Computed values

| formula | space group | method | result |
|---|---|---|---|
| O₉Se₃Y₂ | #176 | r2SCAN shifted to the HSE06 gap | refractive index at 589 nm (across c) 1.70; refractive index at 589 nm (along c) 1.78 |
| Ga₅O₁₄Y₃Zr | #150 | r2SCAN shifted to the HSE06 gap | refractive index at 589 nm (across c) 1.90; refractive index at 589 nm (along c) 1.95 |
| BaBr₆NaY | #163 | r2SCAN+rVV10 shifted to the HSE06 gap | refractive index at 589 nm (across c) 1.80; refractive index at 589 nm (along c) 1.79 |
| C₈H₁₄O₁₀S₂ | #4 | r2SCAN+rVV10 shifted to the HSE06 gap | refractive index at 589 nm (at 41° from c) 1.58; refractive index at 589 nm (along b) 1.59; refractive index at 589 nm (at 37° from a) 1.62 |